germania (GeO2) in #96, (100) slab, 10.0 Å film / DFT-HSE06 / ionization energy: 9.7 eV
stranskiite (CuZn2As2O8), (001) slab, 12.6 Å film / DFT-PBEsol / ionization energy: 7.2 eV